DFT results

formula & symmetry & case & method & average κ$_{L}$ at 200 K (BTE, r2SCAN) [W/mK] & lowest directional κ$_{L}$ at 200 K (r2SCAN, phonon BTE) [W/mK] & ratio of maximum to minimum directional lattice thermal conductivity at 200 K from the Boltzmann transport equation with the r2SCAN functional & mean relative phonon linewidth at 200 K (BTE, r2SCAN) [%] & fractional contribution of intermode tunnelling to κ$_{ph}$ at T = 200 K from the phonon Boltzmann equation in r2SCAN [%] \\
\hline
CsPbI$_{3}$ & Cmcm & temperature: 200 & Boltzmann equation in r2SCAN+rVV10 & 0.68 & 0.43 & 1.93 & 3.9 & 15 \\